DFT results

compound & symmetry & case & method & remark & result \\
\hline
TiC & Fm$\bar{3}$m, No. 225 & Si randomly substituted for Ti, 12.0 defects per 100 lattice sites, i.e. 24% of the Ti sublattice, static lattice, directionally averaged & PBEsol + Kubo-Greenwood & not checked against measurements; the extrapolation to zero broadening is over 20% unsure; may be somewhat high, as the method gives the perfect crystal a resistivity too & ρ$_{0}$ 43.3 uOhm cm; residual resistivity per unit defect concentration 3.6 μΩ cm per % of sites \\
N on O's site in amorphous In-Zn oxide (In:Zn = 1:2) & - & at an O site originally bonded to Zn at 2.02 Å, Zn at 2.04 Å, In at 2.09 Å, In at 2.16 Å, Fermi level at the conduction band minimum, against ½N2 and ½O2 & HSE06 (relaxed in HSE06) & a learned potential made the glass; not checked against measurements, and a related check on crystals missed; one site in one model & energy required to form the defect in charge state +1 5.22 eV; energy required to form the defect in charge state 0 4.86 eV; energy required to form the defect in charge state -1 4.32 eV \\
vacant O site near the boundary between non-crystalline HfO$_{2}$ and non-crystalline Al$_{2}$O$_{3}$ & - & 0.5 Å from interface 2 in a-Al$_{2}$O$_{3}$, coordinated by 2 Al and 1 Hf, E$_{F}$ at the a-HfO$_{2}$ VBM, chemical potential referenced to O$_{2}$ molecules & r2SCAN & one site in one model; not checked against measurements & formation energy of the +1 charge state 3.81 eV; formation energy of the 0 charge state 5.96 eV; formation energy of the -1 charge state 10.15 eV; formation energy of the -2 charge state 14.23 eV \\
gas-phase reaction e + (AlBr$_{3}$)2 → AlBr$_{3}$⁺ + AlBr$_{3}$ + 2e (dissociative ionisation) & - & - & CCSD(T)//ωB97X-D3(BJ) & not checked against measurements & 0 K thermochemical threshold energy 11.72 eV \\
monoclinic (P21/c) Hf0.5Zr0.5O2 with Si on 6.25% of the cation sites & - & clamped to the polar phase's (111) plane at +2% biaxial strain, in its own lowest orientation, one quasi-random Hf15Zr15Si2O64 cell & PBEsol & not checked against measurements & minimum pseudocubic lattice parameter 4.948 angstrom; second-longest pseudocubic lattice parameter 5.157 angstrom; largest of the three pseudocubic cell lengths 5.260 angstrom \\
isolated neutral Rh–Ta diatomic system & - & zero of energy at infinitely separated atoms, lowest electronic state obtained & scalar-relativistic MP2 & not checked against measurements; lacks spin-orbit coupling, which matters here; less sure, as one determinant describes the pair poorly & interaction potential at an internuclear distance of 1.1 Å 127.6 eV \\
Si$_{0.5}$Ge$_{0.5}$(100)-(2×1), with one Cl on each dimer atom & - & etch step (*Si)SiCl3 → *SiCl + SiCl2(g) (SiCl2 leaving; once the site has reacted with 2 Cl2), lateral cell area of 1.22 nm² & HSE06-D3(BJ)//r²SCAN+rVV10 & r2SCAN+rVV10 missed its lab check on desorption; includes the strain of a crowded layer; one random arrangement of the alloy & overall reaction energy to the desorbed products 1.06 eV \\
beta-Ga2O3 & C2/m & Hf on Ga's site, octahedral Ga site, charge +1, no free-carrier scattering, 1e20 defects/cm³, averaged over directions & PBEsol (partly with r²SCAN force constants) + T-matrix and Boltzmann transport & the same calculation in r2SCAN missed its lab check on dopants that give free carriers; the defect's scattering is probably a little low & LTC at room temperature with the defect modelled solely by changes in interatomic force constants 15.5 W/(m K) \\
low-density amorphous InGaZnO$_{4}$ (5.53 g/cm³) & - & O atom (bonded to 2 In and 2 Ga at 1.87 to 2.60 Å), defect-free quenched configuration #2 & HSE06 on r²SCAN geometries & such values missed their lab check; a learned potential made the glass & C_Q(¹⁷O) 4.92 MHz \\
amorphous oxide with a metal composition of In:Ga:Zn = 1:3:2 & - & O atom (bonded to 1 In, 1 Ga and 1 Zn; 3.80 Å from the defect) at an O vacancy holding one H (charge +1; as H on metal; the missing O was bonded to 2 Ga and 1 Zn; nearest metals Ga at 1.7 Å, Zn at 1.9 Å, Ga at 2.1 Å, Ga at 2.9 Å and In at 3.5 Å) & HSE06 on r²SCAN geometries & such values missed their lab check; a learned potential made the glass & C_Q(¹⁷O) 4.54 MHz \\
TiN & Fm-3m & in hydrostatic tension & r2SCAN & run without spin, though a magnetic state lies lower at the highest stress; past the first instability in r2SCAN & ΔV/V$_{0}$ at an average linear strain of 18% 64.3 %; ΔV/V$_{0}$ at an average linear strain of 20% 72.8 %; ΔV/V$_{0}$ at an average linear strain of 22% 81.6 % \\
the aqueous cleavage of the Si-Si bond of SiH3-SiH3 (a cluster model of silicon) by HF with H3O⁺ & - & 3 further explicit waters, etchant at 1 mol/L, its parts already together, direct path with no adduct & B3LYP-D4/C-PCM & this method missed its lab check & Gibbs free energy increase at 25 °C between the two points that define the ωB97M-V barrier 153.8 kJ mol⁻¹ \\